ωB97M-V//r2SCAN+rVV10 gives the reaction O-H* + SiMe3(NMe2) → O-SiMe3* + HNMe2 (SiMe3(NMe2) = (dimethylamino)trimethylsilane) on SiOCH model surface of methylated a-SiO$_2$ (2.8 Si-CH$_3$/nm², 1.4 OH/nm²) (slab cell with a surface area of 1.45 nm²) (remark: r2SCAN+rVV10 missed its lab check on barriers; one patch of a glass that a learned potential made; the slab may have a lower form) an activation barrier (from the adsorbed state) of 0.50 eV and a transition-state energy (relative to the separated reactants) of -0.32 eV.

ωB97M-V//r2SCAN+rVV10 gives the reaction BCl3(g) + H* → BCl2* + HCl(g) (exchange with a surface group; the two bonds swap partners) at a surface Si atom on H-covered Si(110) (1.25 nm² cell) (remark: not checked against measurements) an activation barrier (from the adsorbed state) of 2.24 eV, a transition-state energy (relative to the separated reactants) of 1.91 eV, a reverse barrier (from the adsorbed products) of 1.26 eV and an overall barrier (largest rise from any state to a later one, desorption included) of 2.24 eV.

HSE06-D3(BJ)//r2SCAN+rVV10 predicts that the reaction BH* → B* + H* (decomposition of an adsorbed fragment; the group's H moves to a surface Ge atom that is bonded to its site) bridging neighbouring atoms of two dimers in one row (Si and Si) on otherwise clean Si$_{0.5}$Ge$_{0.5}$(001)-(2×1) coherently strained to Si (−2.0% strain) (lateral cell area of 2.36 nm²) (remark: r2SCAN+rVV10 missed its lab check on barriers; one random arrangement of the alloy; the reference surface relaxed to a lower form; the surface rearranged as it relaxed) has an activation barrier of 2.19 eV and a reverse barrier of 1.42 eV.